Crystal & Symmetry & System & Method & Remark & Result \\
\hline
PtFe3 & #166 & Ag-for-Pt substitution, on 1 of 8 sublattice sites & r2SCAN+rVV10 & - & density of states within about 0.4 eV of the Fermi level 0.568 states/eV per atom; spin polarisation near the Fermi level -49.96 %; net spin moment of the cell 72.63 μB; largest spin moment on one atom 3.014 μB \\
In2S & #166 & - & MS0 & - & density of states within about 0.4 eV of the Fermi level 0.313 states/eV per atom \\
CuAu-type IrNb & - & Cr-for-Nb substitution, on 1 of 16 sublattice sites & r2SCAN-L & - & density of states within about 0.4 eV of the Fermi level 0.774 states/eV per atom \\
V7Ti & #166 & neutral missing vanadium atom (next to 1 Ti and 7 V), 32 atoms per supercell & DFT (r2SCAN) & - & density of states within about 0.4 eV of the Fermi level 1.464 states/eV per atom \\
Al7Cu2Y2La & #12 & neutral antisite La on the Al sublattice (6-fold site), 36 atoms per supercell & DFT (PBEsol) & - & density of states within about 0.4 eV of the Fermi level 0.449 states/eV per atom \\
MoHf4Ge3 & #140 & - & HSEsol & - & density of states within about 0.4 eV of the Fermi level 0.359 states/eV per atom \\
InMn8Nb3 & #156 & Ta-for-Nb substitution (next to 1 In, 12 Mn and 3 Nb), on 1 of 9 sublattice sites & DFT (r2SCAN) & doubtful & density of states within about 0.4 eV of the Fermi level 0.917 states/eV per atom; spin polarisation near the Fermi level 20.05 %; net spin moment of the cell 24.67 μB; largest spin moment on one atom 2.334 μB \\
Ba4N2F & #166 & O-for-N substitution, on 1 of 8 sublattice sites & DFT (PBEsol) & - & density of states within about 0.4 eV of the Fermi level 0.325 states/eV per atom \\
PtSnS2Te2 & #44 & - & DFT (r2SCAN) & - & density of states within about 0.4 eV of the Fermi level 0.172 states/eV per atom \\
RhMnBaP2 & #119 & neutral missing Ba atom, 25 atoms per supercell & DFT-LDA & - & density of states within about 0.4 eV of the Fermi level 0.678 states/eV per atom \\
CuCaO2 & #123 & Pd-for-Cu substitution, on 1 of 8 sublattice sites & DFT (r2SCAN) & - & density of states within about 0.4 eV of the Fermi level 0.195 states/eV per atom \\
RhCaAsF & #129 & neutral missing F atom, 32 atoms per supercell & DFT (PBEsol) & - & density of states within about 0.4 eV of the Fermi level 0.465 states/eV per atom \\
Bi3Ba7O2 & #139 & Sb-for-Bi substitution (9-fold site), on 1 of 6 sublattice sites & r2SCAN+SOC & - & density of states within about 0.4 eV of the Fermi level 0.458 states/eV per atom \\
Al6NiRh3Co2 & #71 & - & DFT (PBEsol) & doubtful: the average over energy may be far from the value at the Fermi level itself, and can even change the other way & density of states within about 0.4 eV of the Fermi level 0.481 states/eV per atom \\
Co4MoTi5 & #123 & - & hybrid DFT (HSE06) & - & density of states within about 0.4 eV of the Fermi level 0.700 states/eV per atom \\
InSc3S & #221 & neutral interstitial H, 40 atoms per supercell & DFT (r2SCAN) & - & density of states within about 0.4 eV of the Fermi level 0.574 states/eV per atom \\
Ga2Fe2YC & #123 & neutral missing C atom, 24 atoms per supercell & MGGAC & doubtful: the cells may be in different spin or electronic states, so their differences needn't come from the stated change & density of states within about 0.4 eV of the Fermi level 0.442 states/eV per atom; net spin moment of the cell 17.09 μB \\
B2 CoFe & Pm-3m & V substituting for Co, 1 in 16 & DFT (PBEsol) & doubtful & density of states within about 0.4 eV of the Fermi level 0.944 states/eV per atom; spin polarisation near the Fermi level -57.41 %; net spin moment of the cell 66.58 μB; largest spin moment on one atom 2.691 μB \\
VIrCoGa & F-43m & neutral V vacancy, 32-atom cell & DFT (PBEsol) & - & density of states within about 0.4 eV of the Fermi level 0.718 states/eV per atom; spin polarisation near the Fermi level 51.91 %; net spin moment of the cell 10.97 μB; largest spin moment on one atom 1.216 μB \\
Pb3Sn4InCo4 & #38 & - & optB88-vdW & - & density of states within about 0.4 eV of the Fermi level 0.756 states/eV per atom \\
Co2B & I4/mcm & Re substituting for Co, 1 in 16 & hybrid DFT (HSE06) & - & density of states within about 0.4 eV of the Fermi level 0.168 states/eV per atom; spin polarisation near the Fermi level 9.99 %; net spin moment of the cell 23.97 μB; largest spin moment on one atom 1.860 μB \\
HfCuP2 & #129 & Co-for-Cu substitution, on 1 of 8 sublattice sites & hybrid DFT (HSE06) & - & density of states within about 0.4 eV of the Fermi level 0.226 states/eV per atom \\
Pd2Sn & Pnma & Mo substituting for Sn, 1 in 8 & DFT-LDA & - & density of states within about 0.4 eV of the Fermi level 0.538 states/eV per atom \\
D019 Ir3Mo & - & Cu-for-Mo substitution, on 1 of 6 sublattice sites & DFT (PBEsol) & - & density of states within about 0.4 eV of the Fermi level 0.612 states/eV per atom \\
Al10Cu2Pt3 & #12 & - & BLYP & doubtful: the k-mesh, or the interpolation on it, may be too coarse & density of states within about 0.4 eV of the Fermi level 0.360 states/eV per atom \\
L12 TaCo3 & Pm-3m & Re substituting for Ta, 1 in 8 & vdW-DF-C09 & - & density of states within about 0.4 eV of the Fermi level 1.021 states/eV per atom \\
CoTiSi & #12 & - & DFT-LDA & - & density of states within about 0.4 eV of the Fermi level 0.699 states/eV per atom \\
Pt5SiBi & #123 & neutral antisite Bi on the Pt sublattice (11-fold site), 28 atoms per supercell & DFT (r2SCAN) & - & density of states within about 0.4 eV of the Fermi level 0.414 states/eV per atom \\
Cu8In3Sn & Cm & neutral In vacancy (next to 12 Cu, 1 In and 3 Sn), 36-atom cell & BEEF-vdW & - & density of states within about 0.4 eV of the Fermi level 0.303 states/eV per atom \\
Zn3AlGa4 & R-3m & - & hybrid DFT (HSE06) & - & density of states within about 0.4 eV of the Fermi level 0.287 states/eV per atom; highest zone-centre vibration of the computed cell 291.1 cm⁻¹ \\
ordered Sr0.5Ca2.5Mg2 & #123 & Zr-for-Ca substitution (site 2 of 3), on 1 of 20 sublattice sites & DFT (r2SCAN) & - & density of states within about 0.4 eV of the Fermi level 0.899 states/eV per atom \\
Zr12Hf4AsP15 & #139 & - & hybrid DFT (HSE06) & - & density of states within about 0.4 eV of the Fermi level 0.373 states/eV per atom \\